Simulation summary

crystal; symmetry; system; method; VBM depth below vacuum [eV]
GaAlNAs (11-20); P3m1; 3.5 Å film; DFT-LDA; 5.43
Sr₄As₂O (100); I4/mmm; 9.6 Å film; HSE06@PBE; 2.98